Within optB88-vdW, the (11-20) surface plane of Y2SSeH2 (P-3m1) (9.4 Å film) is found to have a calculated Eg of 1.98 eV.
Within rMS-RPBEl, Sc3Zn4SnSi (P-6) is found to have a calculated Eg of 0.00 eV.
Within mBJ, Fe4AsP3Se4 (P1) is found to have a calculated Eg of 0.58 eV.
The (11-20) surface of Cs5CuSb2 (R-3m) (12.7 Å film) was studied in HSE, where its calculated Eg equals 0.75 eV.